Calculated properties

The reaction SiH2Cl* → SiH2* + Cl* (decomposition of an adsorbed fragment; the group's Cl moves to a surface Ge atom that is three or more bonds from its site, and its Si atom bonds to a surface Ge atom that is two bonds from its site) at the two atoms of one dimer (Ge-SiH2Cl and Sn-Cl) on otherwise clean Ge(001)-2×1 (2.56 nm² cell) was studied in rev-vdW-DF2//r2SCAN+rVV10 (remark: r2SCAN+rVV10 missed its lab check on barriers; a higher saddle may lie on the way; a lower path may exist; a state with two lone dangling bonds may have a lower, spin-polarized form; other bonds change too), where its forward reaction barrier, E$_a$,fwd equals 1.05 eV and its reverse activation barrier E$_a$(rev) equals 0.30 eV. The reaction B(CH3)3(g) → B(CH3)2* + CH3* (dissociative adsorption) at the two atoms of one dimer (bare Si and bare Si) on otherwise H-covered Si(001)-2×1 (2.36 nm² cell) was studied in HSE06-D3(BJ)//r2SCAN+rVV10 with a ωB97M-V cluster correction (remark: r2SCAN+rVV10 missed its lab check on barriers), where its E(TS) − E(adsorbed reactants) equals 0.01 eV, its saddle-point energy relative to the reactant asymptote equals -0.37 eV, its reverse activation barrier E$_a$,r equals 1.90 eV and its overall energy barrier (largest rise from any state to a subsequent one) equals 0.01 eV.